When Ba2La2O2Se2S in C2/m is calculated with r2SCAN+D3(BJ)-ATM (remark: doubtful: it includes the strain energy of another functional's geometry), the formation energy referenced to the C2/m phases of Ba2La2O2S3 and Ba2La2O2Se3 is -15.59 meV atom⁻¹.
When Ba2La2O2SeS2 in C2/m is calculated with TM, the formation energy referenced to the C2/m phases of Ba2La2O2S3 and Ba2La2O2Se3 is 19.95 meV atom⁻¹.